Computed values

| Compound | System | Method | Remark | IR band intensity per simulation cell (electric field along the surface normal) [km/mol] |
|---|---|---|---|---|
| α-cristobalite SiO2(101) with 4.9 single silanols per nm² | band of the skeletal bend at CH bonded to two C and O (mixed with the skeletal bend at Hf bonded to five O; rock of CH3 bonded to C; the higher in wavenumber of 2 such; 4 modes per cell) at the reacting site after the step O-H* + Hf(OiPr)4 → O-Hf(OiPr)3* + iPrOH, 1.6 nm² cell | r²SCAN+rVV10 | not checked against measurements; the product may have lower forms | 25 |
| β-Si3N4(0001) with 6.0 NH2 and 6.0 NH per nm² | band of the Si-N stretch of NH2 bonded to Hf and Si (4 modes per cell) at the reacting site after the step N-HfCl3* + N2H4 → N-HfCl2(NHNH2)* + HCl (earlier: HfCl4 binds at N-H and loses Cl as HCl), 1.5 nm² cell | r²SCAN+rVV10 | not checked against measurements; the product may have lower forms | 170 |
| clean Mo(110) | band of the symmetric Mo-C stretch of C bonded to Co, three Mo and O (mixed with the skeletal bend at C bonded to Co, three Mo and O; one mode per cell) at the reacting site after the step CoCp(CO)2 → Co(C5H5)(CO)* + CO*, supercell cross-section 1.1 nm² | rev-vdW-DF2 | not checked against measurements; the product may have lower forms | 13 |
| HfO2(-111) (monoclinic, hydroxylated, terminal OH 2.3/nm², bridging OH 2.3/nm²) | band of the torsion of OH bonded to Hf (one mode per cell) at the reacting site before the step O-H* + O-MoO2Cl* → (O)2MoO2* + HCl (earlier: MoO2Cl2 binds at O-H and loses Cl as HCl), supercell cross-section 1.3 nm² | PBEsol | not checked against measurements; other bonds also changed, which the equation doesn't show | 32 |
| clean Ru(0001) | band of the rock of CH3 bonded to N (the highest in wavenumber of 3 such; one mode per cell) at the reacting site before the step SiMe3* → SiMe2* + Me* (earlier: SiMe3(NMe2) dissociates at its bond to NMe2), supercell cross-section 1.0 nm² | rev-vdW-DF2 | not checked against measurements | 2.0 |
| Si(100)-(2×1) surface made up of H–Si–Si–OH dimers with all OH groups on one side of the row | band of the N-C stretch of CH2 bonded to C and N (mixed with the N-C stretch of CH3 bonded to N; the higher in wavenumber of 2 such; 2 modes per cell) at the reacting site after the step O-H* + Hf(NEtMe)4 → O-Hf(NEtMe)3* + HNEtMe, supercell cross-section 1.2 nm² | r²SCAN+rVV10 | not checked against measurements; the product may have lower forms | 32 |
| clean Ir(111) | band of the skeletal bend at N bonded to two C and two Ir (mixed with the rock of CH3 bonded to N; the highest in wavenumber of 3 such; one mode per cell) at the reacting site before the step SiMe3* → SiMe2* + Me* (earlier: SiMe3(NMe2) dissociates at its bond to NMe2), supercell cross-section 1.0 nm² | r²SCAN+rVV10 | not checked against measurements | 0.0 |
| hydrogen-terminated germanium (100)-(2×1) with one hydrogen atom at each end of every dimer | band of the skeletal bend at N bonded to two C and Hf (mixed with the torsion of CH3 bonded to C; skeletal bend at Hf bonded to Ge and three N; the lower in wavenumber of 2 such; one mode per cell) at the reacting site after the step Ge-H* + Hf(NEtMe)4 → Ge-Hf(NEtMe)3* + HNEtMe, supercell cross-section 1.3 nm² | r²SCAN+rVV10 | not checked against measurements; the product may have lower forms | 1.0 |
| (110) face of zinc-blende ZnS covered with one H2S per outermost zinc atom, with one in three molecules dissociated into SH and H | band of the scissor of SH2 bonded to Zn (3 modes per cell) at the reacting site after the step S-H* + MoO2Cl2 → S-MoO2Cl* + HCl, supercell cross-section 1.2 nm² | PBEsol | not checked against measurements; the product may have lower forms | 1.7 |
| clean Au(111) | band of the symmetric C-H stretch of CH3 bonded to Si (3 modes per cell) at the reacting site after the step SiMe3(NMe2) → SiMe3* + NMe2*, supercell cross-section 1.2 nm² | r²SCAN+rVV10 | not checked against measurements; the real surface's full reconstruction is left out; the product may have lower forms | 24 |
| dimerized 2×1 (100) surface of Si0.5Ge0.5 with one hydrogen atom chemisorbed on each dimer atom | band of the rock of CH3 bonded to N (mixed with the rock of CH3 bonded to C; the higher in wavenumber of 2 such; 3 modes per cell) at the reacting site after the step Si-H* + Hf(NEtMe)4 → Si-Hf(NEtMe)3* + HNEtMe, supercell cross-section 1.2 nm² | rev-vdW-DF2 | not checked against measurements; one random arrangement of the alloy; the product may have lower forms | 12 |
| amorphous InGaZnO4 with a surface OH density of 6.9 nm⁻² | band of the torsion of OH bonded to Ga (one mode per cell) at the reacting site after the step O-HfCl3* + H2O → O-HfCl2(OH)* + HCl (earlier: HfCl4 binds at O-H and loses Cl as HCl), supercell cross-section 1.2 nm² | r²SCAN+rVV10 | not checked against measurements; one small patch, and a learned potential made the glass; other bonds also changed, which the equation doesn't show; the product may have lower forms | 19 |